Crystal, Space group, Method, Result
orthorhombic Mn1 O5 V2, Cmcm, r2SCAN+U, E_compound − E_competing phases 24 meV per atom
CoVO4, Imma, r2SCAN+U, volume 9.4 Å^3/atom
NaAlS2, I-42d, DD-RSH-CAM, calculated VBM–CBM gap 5.88 eV
AgTiCl6, P21, r2SCAN+U, maximum local magnetic moment 0.32 Bohr magnetons; magnetic polarization J 0.00 T; energy advantage of parallel spin alignment over the best alternative arrangement -13 meV per magnetic atom
monoclinic Ba1 Lu1 O4 Sc1, C2/m, r2SCAN, total magnetic moment per atom 0.00 μB per atom
monoclinic Cs2 Li1 S4 Si1, C2/m, r2SCAN, crystallographic density D_x 2.89 g cm⁻³; E_compound − E_competing phases 45 meV per atom; cohesive energy (E_coh) 3.68 eV atom⁻¹
orthorhombic O2 Pd1 Rb2, Immm, PBEsol, ΔE_f -1.01 eV atom⁻¹
tetragonal N1 Pa1 Se1, P4/nmm, r2SCAN, total magnetic moment per atom 0.00 μB per atom
monoclinic Co1 Mn1 N3 V1, Cm, r2SCAN, volume 11.2 Å^3/atom
orthorhombic Cl7 Cs1 Cu2 K2, Ccce, r2SCAN+rVV10, crystallographic density D_x 3.18 g cm⁻³; E_compound − E_competing phases 5 meV per atom; cohesive energy (E_coh) 3.26 eV atom⁻¹
tetragonal Ba1 I4 Mn1, I4₁/amd, r2SCAN+U, maximum local magnetic moment 4.52 Bohr magnetons; magnetic polarization J 0.00 T; energy advantage of parallel spin alignment over the best alternative arrangement -1 meV per magnetic atom
orthorhombic As2 Li2 Si1, Fdd2, HSE06, calculated direct band gap 2.27 eV